Simulation summary

DFT (r2SCAN) predicts that Ag_Li (13-fold site) in Li2Si in R-3m (dopant: Ag, 25%) has a N(E) within ~0.4 eV of EF of 0.187 states/eV per atom.